Ca2TiF6 (Immm) by DFT-r2SCAN → max. atomic moment 1.48 Bohr magnetons, μ_0M 0.20 T, E(lowest non-FM order) − E(FM) 0.0 meV per magnetic atom
triclinic calcium vanadium oxide CaVO₃ (P1̄) by r2SCAN+U → max. atomic moment 0.75 Bohr magnetons, μ_0M 0.00 T, E(lowest non-FM order) − E(FM) -12 meV per magnetic atom
tetragonal nickel indium chloride NiInCl₃ (I4/mcm) by r2SCAN+U+rVV10 → max. atomic moment 1.63 Bohr magnetons, μ_0M 0.00 T, E(lowest non-FM order) − E(FM) -134 meV per magnetic atom
orthorhombic lithium manganese oxide LiMn₃O₄ (Cmmm) by DFT-r2SCAN → max. atomic moment 3.98 Bohr magnetons, μ_0M 0.06 T, magnitude of the spin polarization at the Fermi level 56 %, E(lowest non-FM order) − E(FM) -94 meV per magnetic atom
K3FeO4 (I-42m) by r2SCAN+rVV10 → max. atomic moment 2.10 Bohr magnetons, μ_0M 0.00 T, E(lowest non-FM order) − E(FM) -1 meV per magnetic atom
monoclinic potassium manganese palladium fluoride K₂MnPdF₆ (P2₁/c) by r2SCAN+U → max. atomic moment 4.10 Bohr magnetons, μ_0M 0.24 T, E(lowest non-FM order) − E(FM) 52 meV per magnetic atom
tetragonal ordered FeGa₀.₅Al₁.₅ (P4mm) by DFT-r2SCAN → max. atomic moment 1.32 Bohr magnetons, μ_0M 0.00 T, magnitude of the spin polarization at the Fermi level 0.0 %, E(lowest non-FM order) − E(FM) -74 meV per magnetic atom
monoclinic strontium calcium manganese antimonide SrCaMnSb₂ (Cc) by DFT-HSE06 → max. atomic moment 4.35 Bohr magnetons, μ_0M 0.00 T, E(lowest non-FM order) − E(FM) -45 meV per magnetic atom
Cs2NaRuCl6 (P-3m1) by DFT-r2SCAN → max. atomic moment 0.75 Bohr magnetons, μ_0M 0.04 T, E(lowest non-FM order) − E(FM) 0.0 meV per magnetic atom
orthorhombic thallium iron fluoride TlFeF₄ (Ama2) by DFT-PBE → max. atomic moment 3.70 Bohr magnetons, μ_0M 0.00 T, E(lowest non-FM order) − E(FM) -79 meV per magnetic atom
tetragonal cesium iron tungsten chloride CsFeWCl₇ (P4₂/mmc) by r2SCAN+rVV10 → max. atomic moment 3.48 Bohr magnetons, μ_0M 0.00 T, E(lowest non-FM order) − E(FM) -84 meV per magnetic atom
MnCuGe (P3m1) by DFT-r2SCAN → max. atomic moment 3.93 Bohr magnetons, μ_0M 0.96 T, magnitude of the spin polarization at the Fermi level 97 %, E(lowest non-FM order) − E(FM) 13.8 meV per magnetic atom